First-principles data

## PtBi2 in Pbca, r2SCAN structure, axes a < b < c
r2SCAN+SOC results
remark: without dispersion, so weakly bound layers or chains may lie too far apart
average Fermi velocity: 3.63 ×10⁵ m/s

## half-Heusler MgPdSb in F-43m, r2SCAN structure
HSE06 hybrid DFT results
average Fermi velocity: 10.3 ×10⁵ m/s

## ZrPtGe in Pnma, r2SCAN structure, axes b < a < c
r2SCAN meta-GGA results
remark: its Fermi surface is small, so slight doping could change this greatly
average Fermi velocity: 3.40 ×10⁵ m/s

## ε-ZrH2 in I4/mmm, r2SCAN structure
DFT (PBEsol) results
average Fermi velocity: 5.06 ×10⁵ m/s

## RbAu₄In₆ in P6̄m2, r2SCAN structure
HSE06 hybrid DFT results
average Fermi velocity: 10.5 ×10⁵ m/s

## ScAlGe in Cmcm, r2SCAN structure, axes a < c < b
HSE06 hybrid DFT results
average Fermi velocity: 7.64 ×10⁵ m/s

## Sr₃Ir₄Sn₄ in I4̄3m, r2SCAN structure
HSE06 hybrid DFT results
average Fermi velocity: 3.09 ×10⁵ m/s

## HfPtSi in Pnma, r2SCAN structure, axes b < a < c
LAK results
remark: its Fermi surface is small, so slight doping could change this greatly
average Fermi velocity: 3.89 ×10⁵ m/s